| Crystal | Symmetry | System | Method | Remark | Result |
|---|---|---|---|---|---|
| metallic silver (Ag) | Fm-3m, cubic | step edge parallel to [1-10] between (110) terraces, stepped (7 7 -1) face without reconstruction, monolayer steps, 14.2 Å terrace width, mean of the 7-coordinate Ag atoms counting bonds up to 3.44 Å | DFT (PBEsol) | - | atomic shift from the bulk-truncated position perpendicular to the vicinal plane (positive toward the vacuum) -0.11 angstrom; mean bond-length relaxation (d − d_bulk)/d_bulk -1.7 %; occupied d-band center relative to the Fermi level -4.06 eV |
| titanium(III) nitride (TiN) | Fm-3m, cubic | (211) facet, Ti atom 0.62 Å beneath the outermost atom of a relaxed 1×1 slab, Ti–N-terminated on both sides, thickness 15.5 Å, interlayer spacing 0.86 Å at the cleavage plane | DFT (r2SCAN) | r2SCAN probably overstates the clean faces' magnetism | outward displacement from the ideal bulk position 0.06 angstrom; lateral atomic relaxation from the bulk-truncated position 0.16 angstrom; Bader effective charge Q 1.73 e; nearest Ti–N separation 1.89 angstrom; on-site magnetic moment m 0.02 μ_B |
| hafnium(IV) oxide (HfO2) | P21/c, monoclinic | (100) facet, baddeleyite structure, axes a < b < c, β = 100°, 20.2 Å slab, relaxed in the 1×1 cell, cut between atomic planes 0.72 Å apart, with O outermost on both sides, for the outermost O atom | DFT (r2SCAN) | - | outward displacement from the ideal bulk position -0.06 angstrom; lateral atomic relaxation from the bulk-truncated position 0.18 angstrom; Bader effective charge Q -1.21 e; nearest O–Hf separation 1.953 angstrom |
| aluminium (Al) | Fm-3m, cubic | step edge parallel to [011] between (100) terraces, unreconstructed monatomic step, vicinal (7 -1 1) surface, terrace width 9.9 Å, Al atom with coordination number 7 (cutoff 3.41 Å) | DFT (PBEsol) | - | atomic shift from the bulk-truncated position perpendicular to the vicinal plane (positive toward the vacuum) -0.08 angstrom; mean bond-length relaxation (d − d_bulk)/d_bulk -0.9 % |
| ruthenium monoaluminide (RuAl) | Pm-3m, cubic | step edge parallel to [001] between (110) terraces, unreconstructed monolayer-high step on vicinal (320) with 10.5 Å wide terraces, second most favorable edge termination in PBEsol at the midpoint of the chemical potential range, 8-fold Ru as its least coordinated atom, Al-deficient by 0.5 atoms per step repeat compared with bulk plus terraces, at the 11-fold coordinated Ru atom with a 3.09 Å bond cutoff | DFT (PBEsol) | - | atomic shift from the bulk-truncated position perpendicular to the vicinal plane (positive toward the vacuum) 0.10 angstrom; mean bond-length relaxation (d − d_bulk)/d_bulk 0.1 %; occupied d-band center relative to the Fermi level -2.09 eV |
| cobalt disilicide (CoSi2) | - | {100}-microfaceted close-packed step (A step) on the (111) surface, fluorite structure, unreconstructed, terrace ending in a whole Si-Co-Si layer, one layer high, from the vicinal (223) surface with terraces 15.2 Å wide, second lowest-energy edge termination in PBEsol at midway chemical potentials, whose least coordinated atom is Si with 5 neighbours, stoichiometric, mean over the Co atoms with 7 neighbours within 2.76 Å | DFT (PBEsol) | - | atomic shift from the bulk-truncated position perpendicular to the vicinal plane (positive toward the vacuum) 0.00 angstrom; mean bond-length relaxation (d − d_bulk)/d_bulk -0.6 %; occupied d-band center relative to the Fermi level -2.20 eV |
| ZnS | F-43m | (111) surface, 18.7 Å slab, relaxed in the 1×1 cell, cut between atomic planes 2.34 Å apart, with Zn outermost on one side and S on the other, on the side cut with Zn outermost, for the S atom 0.58 Å below the outermost atom | DFT (r2SCAN) | may depend on the slab's thickness | outward displacement from the ideal bulk position 0.11 angstrom; lateral atomic relaxation from the bulk-truncated position 0.00 angstrom; Bader effective charge Q -0.93 e; nearest S–Zn separation 2.277 angstrom |
| titanium disilicide (TiSi2) | Fddd, orthorhombic | (101) facet, C54 phase, lattice parameters b < a < c, slab thickness 17.8 Å, relaxed with 1×1 periodicity, interlayer distance at the cut 1.03 Å, each side terminated by Si, for Ti lying 1.25 Å beneath the highest surface atom | DFT (r2SCAN) | - | outward displacement from the ideal bulk position 0.02 angstrom; lateral atomic relaxation from the bulk-truncated position 0.07 angstrom; Bader effective charge Q 1.22 e; nearest Ti–Si separation 2.559 angstrom |
| beryllium (Be) | P63/mmc, hexagonal | (10-10) facet, Be atom 2.44 Å beneath the top atom of a relaxed 1×1 slab, 15.7 Å thick, cleaved across a 1.31 Å interlayer gap | DFT (r2SCAN) | - | outward displacement from the ideal bulk position 0.03 angstrom; lateral atomic relaxation from the bulk-truncated position 0.00 angstrom; closest Be–Be separation 2.184 angstrom |
| nickel disilicide (NiSi2) | - | close-packed step with a triangular microfacet (type B) between (111) terraces, fluorite structure, unreconstructed, terrace ending in a whole Si-Ni-Si layer, one layer high, from the vicinal (221) surface with terraces 11.0 Å wide, lowest-energy edge termination in PBEsol at midway chemical potentials, whose least coordinated atom is Ni with 6 neighbours, stoichiometric, mean over the Si atoms with 6 neighbours within 2.80 Å | DFT (PBEsol) | - | atomic shift from the bulk-truncated position perpendicular to the vicinal plane (positive toward the vacuum) -0.15 angstrom; mean bond-length relaxation (d − d_bulk)/d_bulk -1.8 % |
| elemental rhodium (Rh) | Fm-3m, cubic | {100}-microfaceted close-packed step (A step) on the (111) surface, stepped (557) face without reconstruction, monolayer steps, 13.1 Å terrace width, mean of the 9-coordinate Rh atoms counting bonds up to 3.20 Å | DFT (PBEsol) | - | atomic shift from the bulk-truncated position perpendicular to the vicinal plane (positive toward the vacuum) -0.06 angstrom; mean bond-length relaxation (d − d_bulk)/d_bulk -0.7 %; occupied d-band center relative to the Fermi level -2.58 eV |
| copper (Cu) | Fm-3m, cubic | step edge parallel to [1-12] between (110) terraces, unreconstructed monatomic step, vicinal (7 5 -1) surface, terrace width 6.2 Å, Cu atom with coordination number 10 (cutoff 3.03 Å) | DFT (PBEsol) | - | atomic shift from the bulk-truncated position perpendicular to the vicinal plane (positive toward the vacuum) 0.03 angstrom; mean bond-length relaxation (d − d_bulk)/d_bulk -0.5 %; occupied d-band center relative to the Fermi level -2.71 eV |
| elemental ruthenium (Ru) | P63/mmc, hexagonal | step edge parallel to [0001] between (10-10) terraces, one-layer step derived from non-reconstructed vicinal (3-1-20), 6.7 Å terraces capped by a narrowly spaced plane pair, second most energetically favorable edge termination at the PBEsol level, its lowest-coordination site being Ru with 5 nearest neighbors, results for the Ru atom having 11 neighbors inside a 3.15 Å radius | DFT (PBEsol) | - | atomic shift from the bulk-truncated position perpendicular to the vicinal plane (positive toward the vacuum) 0.01 angstrom; mean bond-length relaxation (d − d_bulk)/d_bulk 0.1 %; occupied d-band center relative to the Fermi level -3.10 eV |
| tantalum trialuminide (TaAl3) | I4/mmm, tetragonal | (001) facet, D022 structure, 17.0 Å slab, relaxed in the 1×1 cell, cut between atomic planes 2.12 Å apart, with Al outermost on one side and Ta and Al on the other, on the side cut with Ta and Al outermost, for the outermost Al atom | DFT (r2SCAN) | - | outward displacement from the ideal bulk position 0.27 angstrom; lateral atomic relaxation from the bulk-truncated position 0.00 angstrom; Bader effective charge Q 0.37 e; nearest Al–Ta separation 2.73 angstrom |
| molybdenum (Mo) | Im-3m, cubic | step edge parallel to [1-10] between (110) terraces, unreconstructed monatomic step, vicinal (9 9 -2) surface, terrace width 14.1 Å, Mo atom with coordination number 7 (cutoff 3.25 Å) | DFT (PBEsol) | - | atomic shift from the bulk-truncated position perpendicular to the vicinal plane (positive toward the vacuum) -0.21 angstrom; mean bond-length relaxation (d − d_bulk)/d_bulk -4.2 %; occupied d-band center relative to the Fermi level -2.08 eV |
| cobalt metal (Co) | P63/mmc, hexagonal | [1-100]-oriented open step edge on the (0001) face, vicinal (11-28), 4.9 Å terraces, step height 1 ML, no reconstruction, avg. of 2 alternating steps, avg. over Co sites with CN = 9 for r_cut = 2.92 Å | DFT (PBEsol) | - | atomic shift from the bulk-truncated position perpendicular to the vicinal plane (positive toward the vacuum) -0.04 angstrom; mean bond-length relaxation (d − d_bulk)/d_bulk -1.2 %; occupied d-band center relative to the Fermi level -2.08 eV; on-site magnetic moment m 1.70 μ_B |
| CaF2 | Fm-3m | (211) surface, fluorite-type structure, 15.5 Å slab, relaxed in the 1×1 cell, cut between atomic planes 1.11 Å apart, with Ca and F outermost on both sides, for the F atom 1.02 Å below the outermost atom | DFT (r2SCAN) | may depend on the slab's thickness | outward displacement from the ideal bulk position 0.02 angstrom; lateral atomic relaxation from the bulk-truncated position 0.18 angstrom; Bader effective charge Q -0.85 e; nearest F–Ca separation 2.274 angstrom |
| nickel monoaluminide (NiAl) | Pm-3m, cubic | step edge parallel to [1-10] between (110) terraces, unreconstructed single-layer step, vicinal (5 5 -1) surface, terrace width 14.3 Å, most stable edge termination in PBEsol at mid-range chemical potentials, lowest-coordinated atom Al (CN 7), 0.5 excess Al atoms per period relative to bulk and terraces, averaged over Ni atoms with CN 10 (cutoff 2.98 Å) | DFT (PBEsol) | - | atomic shift from the bulk-truncated position perpendicular to the vicinal plane (positive toward the vacuum) -0.11 angstrom; mean bond-length relaxation (d − d_bulk)/d_bulk -1.4 %; occupied d-band center relative to the Fermi level -1.97 eV |
| iridium (Ir) | Fm-3m, cubic | step edge parallel to [011] between (100) terraces, unreconstructed monatomic step, vicinal (5 -1 1) surface, terrace width 6.8 Å, Ir atom with coordination number 7 (cutoff 3.25 Å) | DFT (PBEsol) | - | atomic shift from the bulk-truncated position perpendicular to the vicinal plane (positive toward the vacuum) -0.18 angstrom; mean bond-length relaxation (d − d_bulk)/d_bulk -2.3 %; occupied d-band center relative to the Fermi level -2.86 eV |
| SiC | P63mc | (10-10) surface, 4H polytype, 16.0 Å slab, relaxed in the 1×1 cell, cut between atomic planes 0.89 Å apart, with Si and C outermost on both sides, for the C atom 0.81 Å below the outermost atom | DFT (r2SCAN) | - | outward displacement from the ideal bulk position -0.05 angstrom; lateral atomic relaxation from the bulk-truncated position 0.02 angstrom; Bader effective charge Q -2.47 e; nearest C–Si separation 1.813 angstrom |
| titanium trialuminide (TiAl3) | I4/mmm, tetragonal | (001) facet, D022 structure, 17.1 Å slab, relaxed in the 1×1 cell, cut between atomic planes 2.14 Å apart, with Al outermost on one side and Ti and Al on the other, on the side cut with Ti and Al outermost, for the outermost Al atom | DFT (r2SCAN) | r2SCAN probably overstates the clean faces' magnetism | outward displacement from the ideal bulk position -0.11 angstrom; lateral atomic relaxation from the bulk-truncated position 2.70 angstrom; Bader effective charge Q -0.34 e; nearest Al–Ti separation 2.715 angstrom |
| moly disilicide (MoSi2) | - | step edge parallel to [3-31] between (110) terraces, C11b structure, unreconstructed, one layer high, from the vicinal (5 4 -3) surface with terraces 10.2 Å wide, mean over the Mo atoms with 8 neighbours within 3.13 Å | DFT (PBEsol) | - | atomic shift from the bulk-truncated position perpendicular to the vicinal plane (positive toward the vacuum) -0.10 angstrom; mean bond-length relaxation (d − d_bulk)/d_bulk -1.2 %; occupied d-band center relative to the Fermi level -2.39 eV |
| wolfram (W) | Im-3m, cubic | step edge parallel to [1-10] between (110) terraces, unreconstructed monatomic step, vicinal (7 7 -2) surface, terrace width 11.1 Å, W atom with coordination number 9 (cutoff 3.28 Å) | DFT (PBEsol) | - | atomic shift from the bulk-truncated position perpendicular to the vicinal plane (positive toward the vacuum) -0.14 angstrom; mean bond-length relaxation (d − d_bulk)/d_bulk -2.1 %; occupied d-band center relative to the Fermi level -2.43 eV |
| ZrB2 | P6/mmm | (0001) surface, AlB2-type structure, 17.8 Å slab, relaxed in the 1×1 cell, cut between atomic planes 1.78 Å apart, with Zr outermost on one side and B on the other, on the side cut with Zr outermost, for the outermost Zr atom | DFT (r2SCAN) | r2SCAN probably overstates the clean faces' magnetism | outward displacement from the ideal bulk position -0.07 angstrom; lateral atomic relaxation from the bulk-truncated position 0.00 angstrom; Bader effective charge Q 0.93 e; nearest Zr–B separation 2.49 angstrom; on-site magnetic moment m 0.36 μ_B |